First-principles data

Compound, Symmetry, System, Functional, Remark, Energy of substitution [eV]
ordered Hf0.5Ti0.5O2, "Pmma, orthorhombic", "Pd atom occupying a Ti lattice site, 1 in 4", r²SCAN, -, 9.6
CdHgSe2, P3m1, "Al substituting for Cd, 1 in 9", GGA-PBEsol, -, -0.2
Sn2SiS4, "P2_1/c, monoclinic", "Au atom occupying a Sn lattice site (3-fold site), 1 in 8", rev-vdW-DF2, -, 2.4
CaPd5, "P6/mmm, hexagonal", "Ag atom occupying a Pd lattice site (8-fold site), 1 in 30", GGA-PBEsol, -, 0.2
CaCuP, "P6_3/mmc, hexagonal", "Au atom occupying a Cu lattice site, 1 in 8", vdW-DF2, doubtful: it includes the strain energy of another functional's geometry, 0.3
sapphire (Al2O3), -, "Ga atom occupying an Al lattice site, 1 in 16", GGA-PBEsol, doubtful: it includes the strain energy of another functional's geometry, 3.0
ordered Ge2.5Si0.5N4, "Pm, monoclinic", "Sb atom occupying a Ge lattice site (site 1 of 5), 1 in 10", SevenNet-l3i5 (machine-learned potential), -, 2.4
Na6O2BrCl, Fm-3m, "Se substituting for Br, 1 in 4", r²SCAN, -, 2.1
cubic spinel Ge3N4, -, "In atom occupying a Ge lattice site (4-fold site), 1 in 12", r²SCAN, doubtful: it includes the strain energy of another functional's geometry, 2.1
SnSi5Ge6, Pm, "B substituting for Si (site 4 of 5), 1 in 10", GGA-PBE, -, 1.0
Zr3Ta2C5, "C2/m, monoclinic", "Na atom occupying a Zr lattice site (site 2 of 2), 1 in 9", PET-MAD-S 1.6 (machine-learned potential), -, 4.7
Sb2Se2Te, "R-3m, rhombohedral", "Bi atom occupying a Te lattice site, 1 in 7", PET-OMat-S+D3(BJ) (machine-learned potential), -, 1.1